LiYbAg2P2 (P-3m1) was studied in BEEF-vdW (remark: doubtful: differences from other cells or methods may come from unequal k-meshes, smearings or other settings), where its formation energy equals -0.6 eV/atom.
Within r2SCAN+rVV10, S2 Ti1 (P6₃/mmc, hexagonal) (remark: doubtful: so small a gap may close between the k-points) is found to have an onset of strong absorption (10 per μm) of 1.250 eV, a reflectance at 589 nm of 26.97 %, a refractive index at 589 nm of 2.875, an extinction coefficient at 589 nm of 0.855, a refractive index at 193 nm of 1.206 and an extinction coefficient at 193 nm of 1.775. Measurements on S2 Ti1 (P-3m1) find a refractive index of 3.7.
Au1 Cl1 I2 K4 (P-1, triclinic) was studied in DFT (PBEsol), where its formation energy equals -1.3 eV/atom.
anosovite-type Ta₃N₅ was studied in r2SCAN0, where its calculated smallest direct gap equals 3.363 eV.
Ge1 Mo2 (P-31m, trigonal) was studied in DFT-LDA (remark: doubtful: it includes the strain energy of another functional's geometry), where its formation energy equals 0.4 eV/atom.
Al6MoO12 (R-3) was studied in GW (G0W0 from HSE06), where its calculated band gap equals 4.6 eV.
Within WC, Al1 Cu1 V1 (P4/nmm, tetragonal) (remark: doubtful: it includes the strain energy of another functional's geometry) is found to have a formation energy of -0.2 eV/atom.
Al1 Ga1 In2 O6 (Cm, monoclinic) was studied in r2SCAN meta-GGA, where its formation energy equals -2.2 eV/atom.
Al3 Ga2 N1 Sb4 (R3m, rhombohedral) was studied in r2SCAN meta-GGA, where its formation energy equals -0.1 eV/atom.
C3 Hf1 Si2 (P3m1, trigonal) (at 6 GPa) was studied in r2SCAN meta-GGA, where its lattice constant a equals 3.185 Å, its lattice constant c equals 16.06 Å, its density equals 6.371 g/cm³, its mean distance to the nearest neighbour equals 1.927 Å and its mean distance from the Hf site to its 4 nearest neighbours equals 2.088 Å.
Within r2SCAN meta-GGA, Ag1 Cu7 (P-6m2, hexagonal) (+0.75% biaxial strain in the (10-10) plane) is found to have a density of states within about 0.2 eV of the Fermi level of 0.329 states/eV per atom, an energy relative to the unstrained cell of 0.742 meV/atom and a mean in-plane stress, positive in tension of 1.322 GPa.
Re7 V2 (P-3m1, trigonal) was studied in DFT (PBEsol), where its formation energy equals 0.0 eV/atom.